Simulation summary

HISS predicts that HfNScZr2 in P2/m, No. 10 has a DOS within ~0.4 eV of EF of 0.658 states/eV per atom.

r2SCAN-L predicts that a B_P^{0} center in BCo2LaP in I4mm, No. 107 (periodic cell with 25 atoms) has a DOS within ~0.4 eV of EF of 0.611 states/eV per atom.